{"compound": "InGaZnO4", "space_group": "No. 10", "system": "nitrogen atom occupying an oxygen lattice site adjacent to a tungsten atom occupying an indium lattice site, Ga and Zn ordered in rows, charge +2, on the In site with 6 O at 2.17 to 2.23 Å and the O site with 1 Ga at 1.94 Å and 3 In at 2.21 to 2.23 Å, atom: O with 1 W at 1.96 Å, 1 Zn at 2.09 Å and 2 In at 2.27 to 2.31 Å, 2.0 Å from the defect", "method": "DFT-r2SCAN", "Bader charge of O (ground state) [e]": -1.23, "change in the Bader charge of O (from the perfect crystal) [e]": 0.05}